* Ge₃Si₂C (P3m1, trigonal): SCAN (remark: doubtful: it includes the strain energy of another functional's geometry) E_f 0.41 eV/atom
* TiSiN₂O (Cc, monoclinic): PBEsol E_f -1.80 eV/atom
* titanium zirconium germanide TiZr₂Ge (R3̄m, rhombohedral): SevenNet-l3i5 (machine-learned potential) (remark: not the ground state) E_f -0.30 eV/atom
* Mo₂AlC MAX phase: r2SCAN (remark: doubtful: it includes the strain energy of another functional's geometry) E_f -0.21 eV/atom
* WSeTe (P3m1): PBE+D3(BJ) E_f -0.30 eV/atom
* cadmium telluride CdTe₅ (Pmna, orthorhombic): LDA (remark: doubtful: it includes the strain energy of another functional's geometry) E_f 0.08 eV/atom
* niobium vanadium oxide NbV₃O₈ (Cmmm, orthorhombic): PBEsol E_f -2.55 eV/atom
* ordered Sn₁.₅Si₀.₅Pb (P3m1, trigonal): MACE-MPA-0 (machine-learned potential) E_f 0.20 eV/atom
* Cu₂SbBi (P6̄m2, hexagonal): PBE E_f 0.06 eV/atom
* h-scandium nitride, started as wurtzite: PET-OMat-S+D3(BJ) (machine-learned potential) E_f -1.98 eV/atom; vs experimental value: ScN (cubic, Fm-3m): formation enthalpy = -313.8 kJ/mol (298 K)
* magnesium tin oxide MgSn₃O₄ (Amm2, orthorhombic): LDA (remark: doubtful: it includes the strain energy of another functional's geometry) E_f -1.77 eV/atom
* strontium titanium hafnium oxide Sr₃Ti₂HfO₉ (P4/mmm, tetragonal): PBE E_f -3.20 eV/atom